Computed values

According to r²SCAN, B on Si's site at the C core of the basal 90° Shockley partial in SiC (space group P63mc) (4H polytype, Burgers vector 1/3⟨1-100⟩, line along ⟨11-20⟩, glide plane (0001), core structure: glide set, with the single-period reconstruction, one defect per 12.3 Å of line) has a nearest-neighbor distance of B at the dislocation core, charge state -1 of 1.67 angstrom, a q_Löwdin(B) at the dislocation core, defect charge q = -1 of 0.09 e, a distance r from the core center, most stable site, charge state -1 of 2.3 angstrom and a Voronoi excess volume, before segregation, of its most favourable core site at charge -1 of -5.9 %.